When KCu4SnSe4 (P4/mmm) is calculated with r²SCAN, the net magnetization is 0.00 μ_B/atom.
We ran r²SCAN on LaPtPb (No. 194) and found that its shear modulus μ is 27 GPa and its modulus of elasticity in tension is 73 GPa.
We ran r2SCAN+rVV10 on RbCuCrF₆ (No. 62) (remark: the magnetic order is undecided) and found that its maximum magnetic moment on an individual atom is 2.36 Bohr magnetons, its net magnetization is 0.00 T and its energy of the lowest non-ferromagnetic order relative to the ferromagnetic state is -18 meV per magnetic atom.
We ran r²SCAN on double perovskite Sr2AlTaO6 (Fm-3m) and found that its ΔEf is -3.38 eV per atom.
We ran r²SCAN on Cs₂Ga₂Te₃Se (No. 44) and found that its net magnetization is 0.00 μ_B/atom.
We ran r2SCAN+rVV10 on Cs₄MgBi₂ (No. 166) and found that its ΔEf is -0.50 eV per atom.
When Li4YCl5 (P63/mmc) is calculated with r²SCAN, the volume is 17.9 Å³ per atom.
When Mn₂SiO₄ (No. 227) (double counting: following, kelvin: 600) is calculated with PBEsol+DMFT at 600 K, paramagnetic, the PM-phase electronic gap within DMFT is 4.5 eV, the largest PM-state long-lived site magnetic moment along one axis calculated with DMFT is 4.8 Bohr magnetons and the highest DMFT-calculated instantaneous local moment along the quantization axis is 4.86 Bohr magnetons.